DFT results

Task: estimate the B2GP-PLYP-D3(BJ)//ωB97X-D3(BJ) result for the gas-phase ion-pair formation e⁻ + GeH3(iBu) → GeH3⁻ + iBu⁺ (rearranged) + e⁻ (remark: not checked against measurements).
Answer: thermodynamic threshold (T = 0 K) 8.14 eV

Q: What does r2SCAN+rVV10 give for rutile TiO2 with 1 Zn for Ti and 2 Sb for Ti in 8 formula units (lowest arrangement found, stress-free, space group Imm2, the ideal rutile cell's axes a ≤ b) (remark: not checked against measurements; the cell is polar, so this may be a frozen ferroelectric's response; undoped rutile TiO2 comes out much too soft; includes local shifts around the defects)?
A: The ionic polarization P_ion (nominal charges) is 4.7 μC cm⁻².

Task: estimate the HSE06 on r2SCAN geometries result for a Zn atom (bonded to 4 O; 2.50 Å from the defect) at interstitial H (charge -1; as a hydroxyl; nearest metals Zn at 2.5 Å, In at 2.6 Å, Zn at 2.6 Å, In at 3.0 Å and Zn at 3.0 Å) in amorphous InGaZnO4 of low density (4.75 g/cm³) (remark: such values missed their lab check; a learned potential made the glass; it may ionize in a larger cell; metals trap two of the electrons, and in HSE06 such forms are almost never as stable as charge +1).
Answer: ⁶⁷Zn quadrupolar coupling constant C_Q -36.0 MHz

Task: estimate the HSE06 on r2SCAN geometries result for an O atom (bonded to 1 In, 2 Ga and 1 Zn; 2.55 Å from the defect) at an O vacancy holding two H (charge +2; as one H on metal and a hydroxyl; the missing O was bonded to 2 Ga and 1 Zn; nearest metals Ga at 1.8 Å, Ga at 1.9 Å, Zn at 2.1 Å, Ga at 2.5 Å and Ga at 3.7 Å) in amorphous phase of In-Ga-Zn-O with 2:1:1 cation stoichiometry (remark: such values missed their lab check; a learned potential made the glass; the sign means little, as η is near 1).
Answer: ¹⁷O quadrupole coupling constant (C_Q) 3.94 MHz

Task: estimate the r2SCAN meta-GGA result for elemental silicon (No. 227) ([110] compression with full transverse and shear relaxation) (remark: not checked against measurements).
Answer: ideal compressive strength (first maximum of the true stress) 24.9 GPa, compressive strain (L0 − L)/L0 at the stress peak 14 % and normalised ideal strength σid/E 0.142

Q: What does transition-state theory on optB88-vdW//r2SCAN+rVV10 give for the reaction OH* + Hhfac → hfac* + H2O (Hhfac = hexafluoroacetylacetone (enol)) on amorphous SiO2 surface bearing 4.1 OH groups per nm² (1.45 nm² periodic slab, gas held at 10 Pa) (remark: r2SCAN+rVV10 missed its lab check on sticking probabilities; one patch of a glass that a learned potential made; the slab has a lower form)?
A: The log10 of the net rate per site in s⁻¹ at 150 °C, ignoring competing reactions is -5.1, the log10 of the net rate per site in s⁻¹ at 250 °C, ignoring competing reactions is -4.8, the log10 of the net rate per site in s⁻¹ at 350 °C, ignoring competing reactions is -4.6 and the log10 of the net rate per site in s⁻¹ at 450 °C, ignoring competing reactions is -4.5.

Task: estimate the DLPNO-CCSD(T)/CBS//B3LYP-D4 plus ωB97M-V/SMD solvation result for the aqueous Si(OSiH3)2F-OSiH3 + HF reaction (Si–O cleavage, SiO2 cluster model) (3 additional explicit waters, etchant concentration 1 mol/L, associative mechanism, alternative to the lowest-energy path located) (remark: this method missed its lab check).
Answer: overall free-energy barrier ΔG‡ (25 °C, largest climb from the reactants or any earlier minimum) 52.5 kJ/mol

Task: estimate the rev-vdW-DF2//r2SCAN+rVV10 result for the reaction CF3C2H4SH → C3H4F3S* + H* (by S-H scission) on clean copper (111) surface (0.88 nm² surface unit cell) (remark: r2SCAN+rVV10 missed its lab check on barriers).
Answer: activation barrier relative to the adsorbed state 0.44 eV and apparent barrier (transition state vs. separated reactants) -0.30 eV